r2SCANh gives GaGeTe (R-3m) a theoretical band gap E_g of 1.03 eV. DD-r2SCANH with spin-orbit coupling predicts that Ge2SiO6 (C2) has a theoretical band gap E_g of 8.39 eV. DFT-HSE06 gives Br2Cl6I3Sb (P-1) a theoretical band gap E_g of 1.81 eV. DFT-HSE06 predicts that CsKAgSb (P21/m) has a theoretical band gap E_g of 1.52 eV. DFT-PBE predicts that SScSeY (P3m1) has a theoretical band gap E_g of 0.00 eV. DFT-HSE06 predicts that I4TeW3 (P-1) has a theoretical band gap E_g of 1.85 eV. DFT-HSE06 gives BaO6PbTi2 (P4mm) a theoretical band gap E_g of 2.83 eV. DFT-PBE gives K2SiH7 (R-3m) a theoretical band gap E_g of 2.19 eV.